Computed values

barium titanium oxide (BaTiO$_3$) [C2/m], (100) face, t$_{film}$ = 12.9 Å
functional: DFT-HSE06
surface energy: 0.3 J/m2

gold indium oxide (AuInO$_2$) [R$\bar{3}$m]
functional: DFT-HSE06
calculated band gap: 1.1 eV

hafnium tantalum germanide (HfTa$_2$Ge$_2$) [P4/mbm]
functional: PET-MAD-S 1.6 (machine-learned potential)
volume: 17 Å³/atom

ZrTi3Zn8 [P3m1], Cd substituting for Zn (site 1 of 4), 1 in 24
functional: DFT-PBEsol
density of states within about 0.4 eV of the Fermi level: 0.717 states/eV per atom
spin polarisation near the Fermi level: -12.42 %
net spin moment of the cell: 13.23 μB
largest spin moment on one atom: 1.061 μB